Simulation summary

| formula | space group | system | functional | result |
|---|---|---|---|---|
| W2O7 | I-4 | - | r2SCAN, with HSE06's ε∞ | maximum phonon frequency ω_max at Γ (with NAC) 1611 cm-1 |
| SmNiO3 (samarium nickel oxide) | R-3 | - | r2SCAN+U | E_f -2.46 eV per atom |
| HfTa2C3 | P4/nmm | (111) surface plane | DFT (r2SCAN) | γ_surf 2.01 J/m2 |
| NaAgScInO4 | P21/m | - | DFT (r2SCAN) | magnetic moment per atom 0.00 Bohr magnetons per atom |
| Hf4SbTe | P4/nmm | - | DFT (r2SCAN) | E_f -0.44 eV per atom |
| Co3B4 | Immm | - | DFT (r2SCAN) | E_f -0.11 eV per atom |
| Ac6GeTe5 | P-3m1 | - | rev-vdW-DF2 | cell volume per atom 36.6 Å3/atom |
| CuSeO4 (cupric selenate) | P-1 | (001) surface plane | r2SCAN+U+rVV10 | ionization potential (IP) 8.24 eV |